The band of the antisymmetric Hf-Cl stretch of Cl bonded to Hf (one mode per cell) at the reacting site after the step Y-O-H* + HfCl4 → Y-O-HfCl3* + HCl (earlier: YCp3 binds at O-H and loses Cp as CpH, then H2O replaces the grafted group's Cp with OH, releasing CpH (twice)) on Q³ α-cristobalite SiO2(101) surface (4.9 SiOH nm⁻²) (1.6 nm² surface cell) was studied in r2SCAN+rVV10 (remark: not checked against measurements; one OH had gained or lost an atom beforehand, which the equation doesn't show; the product may have lower forms; less sure, as it couples to atoms that were held), where its IR intensity per cell with the field normal to the surface equals 10 km/mol.
The band of the antisymmetric Hf-O stretch of OH bonded to two Hf (one mode per cell) at the reacting site after the step O-H* + HfCl4 → O-HfCl3* + HCl on a-HfO2 with 6.7 surface OH sites per nm² (1.2 nm² surface cell) was studied in r2SCAN+rVV10 (remark: not checked against measurements; one small patch, and a learned potential made the glass; the product may have lower forms), where its IR intensity per cell with the field normal to the surface equals 40 km/mol.
Within DFT (PBEsol), the band of the Al-O stretch of OH bonded to two Al (mixed with the bend of OH bonded to two Al; one mode per cell) at the reacting site after the step O-H* + (O)2HfCl2* → (O)3HfCl* + HCl (earlier: HfCl4 binds at O-H and loses Cl as HCl, then the grafted group loses Cl as HCl to another O-H) on hydroxylated α-Al2O3(0001), with 15.3 bridging OH per nm² (1.4 nm² cell) (remark: not checked against measurements; the product may have lower forms; less sure, as it couples to atoms that were held) is found to have an IR intensity per cell with the field normal to the surface of 11 km/mol.
The band of the Si-N stretch of NH2 bonded to Si (3 modes per cell) at the reacting site before the step N-H* + Mo(NtBu)2(NMe2)2 → N-Mo(NtBu)2(NMe2)* + HNMe2 on β-Si3N4(0001) surface terminated with 6.0 NH2 and 6.0 NH per nm² (1.5 nm² surface cell) was studied in rev-vdW-DF2 (remark: not checked against measurements), where its IR intensity per cell with the field normal to the surface equals 62 km/mol.
The band of the Si-H stretch of SiH bonded to three Si (5 modes per cell) at the reacting site before the step Si-H* + Hf(MeCp)2Me(OMe) → Si-Hf(MeCp)2(OMe)* + CH4 on H-passivated Si(100)-2×1 surface made up of H–Si–Si–H dimers (1.2 nm² surface cell) was studied in DFT (PBEsol) (remark: not checked against measurements; rough, from few k-points), where its I_IR per cell (in-plane, x + y) equals 93 km/mol.
Within DFT (PBEsol), the band of the antisymmetric N-C stretch of CH3 bonded to N (mixed with the rock of CH3 bonded to N; the lower in wavenumber of 2 such; 3 modes per cell) at the reacting site after the step Hf(NMe2)4 → Hf(NMe2)3* + NMe2* on bare Ir(111) (1.0 nm² cell) (remark: not checked against measurements; the product may have lower forms) is found to have an IR intensity per cell with the field normal to the surface of 0.1 km/mol.
Within r2SCAN+rVV10, the band of the bend of OH bonded to Al and In (the lower in wavenumber of 2 such; one mode per cell) at the reacting site after the step O-H* + O-AlCl2* → (O)2AlCl* + HCl (earlier: AlCl3 monomer binds at O-H and loses Cl as HCl) on a-InGaZnO4 with 6.9 surface OH sites per nm² (1.2 nm² surface cell) (remark: not checked against measurements; one small patch, and a learned potential made the glass; other bonds also changed, which the equation doesn't show; the product may have lower forms; less sure, as it couples to atoms that were held) is found to have an IR intensity per cell with the field normal to the surface of 60 km/mol.
The band of the symmetric Ru-O stretch of O bonded to C and three Ru (mixed with the motion of the slab's own bonds; skeletal bend at Ru bonded to O and 9 Ru; one mode per cell) at the reacting site before the step OMe* → O* + CH3* (earlier: OMe is adsorbed alone) on bare (0001)-oriented Ru (1.0 nm² surface cell) was studied in r2SCAN+rVV10 (remark: not checked against measurements), where its IR intensity per cell with the field normal to the surface equals 0.8 km/mol.